sequential thermal exposure of Ni/Si-terminated NiSi(010) (axes b < a < c) to Ni(CO)₄ and then Si₂H₆ for NiSi ALD, doses: 10 Pa for 2 s then 100 Pa for 10 s, with 5 s purges by a mean-field microkinetic model on rev-vdW-DF2 (worse than guessing on published processes) (remark: this model missed its lab check; growth from the precursor alone may be false; the model has no sink for the precursor's carbon, so any that stays limits growth; saturation is unsure, as dense layers rebuild the surface; unlimited, CVD-like growth from an endless supply of gas, off the film's composition, with solid C favoured; the amount may depend on the film's assumed reach) -> net Ni growth per cycle (100 °C) 63 atoms/nm², net Si growth per cycle (100 °C) 130 atoms/nm²